Calculated properties

| Formula | Space group | Method | Result |
|---|---|---|---|
| Al₃PSe₃ | #38 | r2SCAN | mass density 3.54 g/cc; cohesive energy 4.03 eV atom⁻¹ |
| NbOBr2 | P-1 | r²SCAN+rVV10 | mean atomic volume 23 Å^3/atom |
| YAlCl6 | Cc | r²SCAN+rVV10 | mass density 2.04 g/cc; cohesive energy 4.20 eV atom⁻¹ |
| NbSeCl3 | P2/c | r²SCAN+rVV10 | net spin moment 0.0 μB/atom |
| LuHf₂CN | #156 | r2SCAN | mean atomic volume 15 Å^3/atom |
| Cs₄Sb₂Br₃Cl₉ | #38 | HSEsol | calculated Eg 0.1 eV |
| Tl₂MnF₆ | #216 | PBE+U | net spin moment 0.0 μB/atom |
| trirutile Ta₂VO₆ | - | r²SCAN+U | max. atomic moment 2.15 Bohr magnetons; saturation magnetisation μ_0M_s 0.00 T; energetic preference for ferromagnetism over the lowest-lying alternative ordering -10 meV per magnetic atom |